DFT results

La2Pt4ZnSi3 in P-4m2 / r2SCAN+rVV10 / shear modulus G: 40 GPa / modulus of elasticity in tension: 110 GPa
strontium cobalt vanadate in I41cd / r2SCAN+U / shear modulus G: 45 GPa / modulus of elasticity in tension: 117 GPa
Tm2Te5 in Cmcm / r2SCAN+rVV10 / shear modulus G: 26 GPa / modulus of elasticity in tension: 67 GPa
cubic elpasolite cesium sodium yttrium fluoride / r2SCAN / shear modulus G: 21 GPa / modulus of elasticity in tension: 53 GPa
CaPdIn5 in P4/mmm / r2SCAN / shear modulus G: 26 GPa / modulus of elasticity in tension: 67 GPa
CuAg in P4/mmm / r2SCAN / shear modulus G: 38 GPa / modulus of elasticity in tension: 104 GPa
HfTa2 in P63/mmc / r2SCAN / shear modulus G: 30 GPa / modulus of elasticity in tension: 84 GPa
Ti2C in P42/mnm / r2SCAN / shear modulus G: 115 GPa / modulus of elasticity in tension: 289 GPa